HSE06 run on Ga5As5H5IBr4 (Cm, monoclinic) finished: calculated band gap = 1.85 eV
Meep, on r2SCAN run on ordered Sn1.75Si0.25O (P-4, tetragonal) finished: wire-grid extinction ratio at 365 nm = 29.4 dB, wire-grid transmittance at 365 nm = 65 %
PBEsol run on C15 ZrV2 (100) surface (Fd-3m, cubic) finished: work function = 3.66 eV
r2SCAN run on Fe2TaGa (Fm-3m, cubic), ISPIN = 1 finished: formation energy = -0.14 eV per atom